Calculated properties

compound, symmetry, functional, remark, top optical phonon [cm⁻¹]
LaVZn2, P4/mmm, PET-OMat-S (machine-learned potential), not the ground state; without LO-TO splitting, 193